Computed values

Task: estimate the DD-RSH-CAM result for Au on B's site in BN (F-43m) (remark: spin-orbit coupling matters here, and is left out; less sure for a partly filled d or f shell).
Answer: (+1/0) level relative to the valence band maximum 2.10 eV, (+1/0) level's depth below the conduction band minimum 4.44 eV, (0/-1) level relative to the valence band maximum 3.13 eV and (0/-1) level's depth below the conduction band minimum 3.41 eV

Task: estimate the HISS result for a C vacancy near the interface of SiO2 on 4H-SiC(1-100) (3.7 Å into the 4H-SiC from interface 1, at a site bonded to 4 Si) (remark: one site in one model; the same calculation in HSE06 missed its lab check).
Answer: U_eff (q = +1) 0.36 eV, U_eff (q = 0) 1.12 eV and U_eff (q = -1) 0.04 eV

Task: estimate the r2SCAN on HSE06 geometries result for vanadium (V, which isn't a vacancy) on Si's site next to interstitial F in 4H-SiC (P63mc) (4H polytype, charge -2, spin 1, on the hexagonal site of Si, about Cs symmetry, nucleus: Si with 4 C at 1.82 to 1.90 Å, 3.11 Å from the atom with the most spin, mean of 2 alike).
Answer: spin density integrated over the atom's Voronoi cell 0.007 electrons

Q: What does HSE06 give for a-InGaZnO (In:Ga:Zn = 1:3:2) with one O atom replaced by F (fourfold O site in the pristine host, with Ga at 1.82 Å and Zn at 1.99, 2.00 and 2.02 Å) (remark: a learned potential made the glass; not checked against measurements; one site in one model)?
A: The Fermi level, counted upwards from the conduction band minimum, at which the ion takes two electrons and parts into a neutral O vacancy and a distant ion (charge +1) is 0.33 eV.

Q: What does ωB97M(2) with measured sublimation enthalpies and rev-vdW-DF2's formation energy of the solid give for the reaction 2 NiCp(NO)(g) + 5/2 [AlH(CH3)2]2(g) → Ni2Al3(s) + 2 AlCp(g) + 2 CO(g) + 3/2 H2(g) + N2(g) + 8 CH4(g) (remark: the same calculation in ωB97M-V missed its lab check)?
A: The ΔH_298K for the reaction is -6.06 eV.

Task: estimate the HSE06 on r2SCAN+rVV10 geometries result for polar orthorhombic (Pca21) HfO2 with Mg on 3.12% of the cation sites and Ta on 6.25% of the cation sites (stress-free, one quasi-random Hf29Ta2MgO64 cell, uniform polarization reversal with the polar and spacer layers swapping roles).
Answer: calculated bandgap (at the transition state) 5.77 eV

Task: estimate the r2SCAN on r2SCAN+rVV10 geometries result for a C atom (in C4F5; bonded to 2 F and C; C-F 1.30 to 1.31 Å, C-C 1.34 Å) of reacted hexafluorobutadiene (split into C4F5 (on Si) and F (on Si)) on F/Si(100)-(2×1) (1 ML, one F per dimer atom) (adsorbed at a surface density of 0.85 × 10¹⁴ per cm²) (remark: other products may be lower).
Answer: ground-state Bader charge of C 1.01 e

Task: estimate the HSE06 result for an O atom (bonded to 1 Al at 1.76 Å and 2 Zn at 1.91 to 1.95 Å; bonded to the added Al; 5.5 Å into the amorphous InGaZnO4 from the other interface) at Al on Ga's site with added H (charge +1; 6.3 Å into the amorphous InGaZnO4 from the interface) in a stack of amorphous SiO2 on amorphous InGaZnO4 (model 2) (remark: one small model of the interface; includes a wider rearrangement of the stack).
Answer: q_O (IAO, ground state) -1.13 e

Task: estimate the HSE06 result for V_O near the SiO₂/GaN interface on the polar faces of GaN (3.0 Å into the amorphous SiO2 from interface 1, the Ga face, (0001), of GaN against SiO2, total charge 0, reaction: among the atoms of Si-Si + a free H atom, a step that breaks Ga-O and forms Si-H) (remark: one path at one site in one model; the start was held apart, and is no minimum; not checked against measurements).
Answer: ΔE_IS vs. the neutral site and an isolated H atom -0.98 eV

Task: estimate the optB88-vdW//rev-vdW-DF2 result for the reaction Sc(MeCp)2* → Sc(MeCp)* + (MeCp)* on Sc/Si-terminated ScSi(010) (axes c < a < b) (remark: this method puts whole depositions too far uphill).
Answer: ΔE_rxn (species adsorbed separately) 0.74 eV

Task: estimate the PBEsol result for Zn_4 on O-terminated TiN(111), O filling every site of the next N layer (not reacted with the substrate) (remark: the same calculation in r2SCAN+rVV10 missed its lab check; a larger cell may hold a lower, longer shape; an idealized termination).
Answer: heaped or upright minus flat-lying energy difference 0.57 eV

Q: What does vdW-DF2 give for CH₄ on an otherwise clean Ni(100) surface (non-dissociative adsorption, θ = 1.04 nm⁻²) (remark: the same calculation in r2SCAN+rVV10 missed its lab check)?
A: The adsorption energy (negative if bound) is -0.13 eV.